compound	symmetry	system	theory	remark	energy of the first plasmon for the polarisation of highest conductivity or averaged over polarisations [eV]
LaZn2Al2 intermetallic	I4/mmm, #139	wavelength: 633, thickness: 10	PBEsol, for the best-conducting or the mean polarisation	-	12.99
RbBi intermetallic	Pmma, #51	-	r²SCAN, for the best-conducting or the mean polarisation	above a zero of ε1 at 0.59 eV that is too damped to count	9.03
LiBi2 intermetallic	P4/mmm, #123	-	r²SCAN, for the best-conducting or the mean polarisation	-	4.59
BaCdIn3 intermetallic	I-4m2, #119	-	r²SCAN, for the best-conducting or the mean polarisation	above a zero of ε1 at 1.15 eV that is too damped to count	10.18
LuMgPd2	P4/mmm	-	r²SCAN, for the best-conducting or the mean polarisation	-	12.49
Ca2Tl5Bi intermetallic	I4/mmm, #139	-	r²SCAN, for the best-conducting or the mean polarisation	-	10.65
BaSrTl6	P4/mmm	wavelength: 633, thickness: 10	PBE, for the best-conducting or the mean polarisation	-	9.55
Y2CoTe6	Amm2	-	r²SCAN+rVV10, for the best-conducting or the mean polarisation	-	17.26
Mg3Pd intermetallic	Fm-3m, #225	-	r²SCAN, for the best-conducting or the mean polarisation	above a zero of ε1 at 1.91 eV that is too damped to count	12.04
Na3SnSb2 (sodium tin antimonide)	Cmmm, #65	-	r²SCAN+rVV10, for the best-conducting or the mean polarisation	-	3.46
CaTeBrF	P4/nmm, #129	-	r²SCAN+rVV10, for the best-conducting or the mean polarisation	above a zero of ε1 at 1.49 eV that is too damped to count	4.62
MoSi	P4/nmm	-	r²SCAN, for the best-conducting or the mean polarisation	above a zero of ε1 at 0.91 eV that is too damped to count	22.69
hexagonal NbSi2	-	-	r²SCAN+rVV10, for the best-conducting or the mean polarisation	-	20.66
NbTaN2Br2	Pmm2, #25	-	r²SCAN+rVV10, for the best-conducting or the mean polarisation	-	2.61
ThSbTe	P4/nmm, #129	wavelength: 633, thickness: 10	PBE, for the best-conducting or the mean polarisation	-	15.27
Nb3S4 (niobium sulfide)	P63/m, #176	-	r²SCAN, for the best-conducting or the mean polarisation	above a zero of ε1 at 0.85 eV that is too damped to count	21.92
K2Cu3Se3	P-62m	wavelength: 633, thickness: 10	r²SCAN, for the best-conducting or the mean polarisation	-	1.77
HfTe3 (hafnium telluride)	C2/m, #12	-	r²SCAN, for the best-conducting or the mean polarisation	-	17.74
CaIn2Te (calcium indium telluride)	P4/mmm, #123	wavelength: 633, thickness: 10	PBEsol, for the best-conducting or the mean polarisation	-	12.29
PdPtGa4 intermetallic	P4/mmm, #123	-	r²SCAN, for the best-conducting or the mean polarisation	-	14.80
MgIn2 intermetallic	I41/amd, #141	wavelength: 633, thickness: 10	PBE, for the best-conducting or the mean polarisation	-	11.10
BaPtZn4	P-6m2	-	r²SCAN+rVV10, for the best-conducting or the mean polarisation	-	10.51
HfMoTe	P4/nmm	-	r²SCAN+rVV10, for the best-conducting or the mean polarisation	-	19.88
NaMo2S4 (sodium molybdenum sulfide)	Pnnm, #58	-	r²SCAN, for the best-conducting or the mean polarisation	above a zero of ε1 at 0.88 eV that is too damped to count	3.37
CaY2C6 (calcium yttrium carbide)	C2/m, #12	-	r²SCAN, for the best-conducting or the mean polarisation	-	2.84
B2 CdSr	-	-	r²SCAN, for the best-conducting or the mean polarisation	-	8.49
Lu2Ni3B6 (lutetium nickel boride)	Cmmm, #65	-	r²SCAN, for the best-conducting or the mean polarisation	-	19.53
Ba4PtHg3 intermetallic	Im-3m, #229	-	r²SCAN+rVV10, for the best-conducting or the mean polarisation	-	6.88
Y2MgRu2	I4/mmm	-	r²SCAN, for the best-conducting or the mean polarisation	above a zero of ε1 at 1.61 eV that is too damped to count	11.17
LiMoO3 (lithium molybdenum oxide)	R3c, #161	wavelength: 633, thickness: 10	PBEsol, for the best-conducting or the mean polarisation	-	2.13
CaCu2Si2 (calcium copper silicide)	I4/mmm, #139	-	r²SCAN, for the best-conducting or the mean polarisation	-	15.10
RuOsAl2 intermetallic	Fm-3m, #225	-	r²SCAN, for the best-conducting or the mean polarisation	-	2.28